DFT results

DFT-PBEsol predicts that MgAg₂GeSe₄ (Ama2, #40) has an average volume per atom of 25.3 Å³/atom. DFT-r2SCAN predicts that YLuLa₂O₆ (P-3m1, #164) has an electron effective mass of 0.52 m0. r2SCAN+D4 gives C5H10N10S2 (P-1) (remark: doubtful) a hole conductivity effective mass (directional harmonic mean) of 7.785 m0. HSE06+D3 predicts that As₄Te₃S₃ (Cm, #8) (-1.2% isotropic strain within the (001) plane) has a theoretical band gap Eg of 1.21 eV. DFT-PBEsol predicts that FeSn₂TaO₈ (Immm, #71) (remark: not the ground state) has a net magnetic moment μ of 0.42 μB per atom. AM05 gives Nb₄Ga₃ (P6/mmm, #191) (+1% strain along [1-100], no Poisson relaxation) a DOS within ~0.2 eV of EF of 0.857 states/eV per atom. DFT-r2SCAN gives Ga5AlN4Sb2 (P3m1) a density of 5.651 g/cm^3, an avg. NN distance rNN of 2.079 Å, a cell length a of 3.150 Å, a cell parameter along the c axis of 23.09 Å and an average N-site bond length (4 nearest neighbors) of 1.941 Å. DFT-HSE06 gives B₇As₃Sb₄ (R3, #146) (-3.6% biaxial strain in (0001), no Poisson relaxation) an electron effective mass of 0.32 m0. MEAM (force field) gives Fe₄CoNi₁₅ (P4/mmm, #123) (-3% strain along [110], no Poisson relaxation) an energy difference ΔE with respect to the unstrained lattice of 11.26 meV/atom and a uniaxial tensile stress (negative in compression) of -11.35 GPa. DFT-PBEsol gives FeCoNi₂ (I4/mmm, #139) (-2.4% isotropic strain within the (001) plane) a DOS within ~0.2 eV of EF of 0.606 states/eV per atom, a ⟨vF⟩ of 3.719 10⁵ m/s, a spin polarization near the Fermi level of -45.49 %, a highest spin moment of any atom of 2.649 μ_B, an energy difference ΔE with respect to the unstrained lattice of 15.72 meV/atom and a mean in-plane stress σ∥ (positive = tensile) of -10.06 GPa. DFT-PBEsol gives WCo₇ (Fm-3m, #225) (-1% isotropic strain within the (001) plane) a density of 11.47 g/cm^3, an avg. NN distance rNN of 2.461 Å, a minimum distance from W to its nearest neighbors of 2.461 Å, a distance from tungsten to the furthest atom in its first coordination sphere of 2.490 Å and an out-of-plane strain normal to (001) of 1.290 %. DFT-PBEsol predicts that CsRb₃Cu₂Sn₂ (Pm, #6) (+1% isotropic strain within the (010) plane) has a cell length a of 6.269 Å, a b lattice parameter of 6.688 Å, a cell parameter along the c axis of 8.047 Å, a density of 4.027 g/cm^3, an avg. NN distance rNN of 3.081 Å and a minimum distance from Sn to its nearest neighbors of 2.487 Å. DFT-r2SCAN gives Li₂MnGeSe₄ (I-42m, #121) an average volume per atom of 23.8 Å³/atom. SevenNet-0 (machine-learned potential) predicts that MnNi₅Zn₆ (Immm, #71) has an average volume per atom of 12.3 Å³/atom. DFT-PBEsol gives Al4N2AsSb (P-4m2) (on the lattice of Ga4N2AsSb) a 589 nm extinction coefficient of 0.880, a refractive index at 193 nm of 1.721 and a 193 nm extinction coefficient of 2.141. DFT-r2SCAN predicts that Ba₂CaAu (Pmmn, #59) has an average volume per atom of 44.9 Å³/atom. DFT-r2SCAN gives MgAl₃ (I4/mmm, #139) (with the lattice vectors of VAl₃) an incompressibility of 150 GPa. WC gives Ta5AgIn4 (P4/mmm) a theoretical band gap Eg of 0.00 eV. r2SCAN+rVV10 gives Au₅Sn (R32, #155) (-3% isotropic strain within the (0001) plane) (remark: doubtful: the k-mesh, or the interpolation on it, may be too coarse) a DOS within ~0.2 eV of EF of 0.284 states/eV per atom. rVV10 gives C4H6Cl10Si4 (P-1) (at 4 GPa) a lowest zone-center optical phonon frequency (negative if imaginary) of 71.64 cm⁻¹. PBE0 gives MgTlAlTe₄ (I-4, #82) (with the lattice vectors of MgInAlTe₄) a theoretical lowest direct bandgap of 2.136 eV. r2SCAN+SOC predicts that Ta2PtSiGe (I4/m) has a DOS within ~0.4 eV of EF of 0.481 states/eV per atom. DFT-HSE06 predicts that Y₂GaAlN₄ (C2/m, #12) (with the lattice vectors of Y₂ScAlN₄) has a theoretical lowest direct bandgap of 2.716 eV. BEEF-vdW gives AgPtB (P-3m1, #164) (uniaxial [11-20] strain of -3%) (remark: doubtful: the cells may differ in a second way, such as a distortion that only some of them made, so their differences needn't come from the stated change) a DOS within ~0.4 eV of EF of 0.370 states/eV per atom.